Simulation summary

| formula | space group | theory | remark | result |
|---|---|---|---|---|
| Ca2Ag4ZnGa3 | P-4m2 | DFT-r2SCAN | elastically unstable | elastic stiffness C11 63.9 GPa; elastic stiffness C12 65.7 GPa; elastic stiffness C13 65.6 GPa; elastic stiffness C33 90.4 GPa; elastic stiffness C44 19.8 GPa; elastic stiffness C66 23.0 GPa |
| monoclinic Y2BaSi2S8 | Cc, No. 9 | DFT-r2SCAN | - | elastic stiffness C44 9.5 GPa; elastic stiffness C55 15.4 GPa; elastic stiffness C66 12.7 GPa; elastic stiffness C15 3.0 GPa; elastic stiffness C25 0.3 GPa; elastic stiffness C35 -3.4 GPa |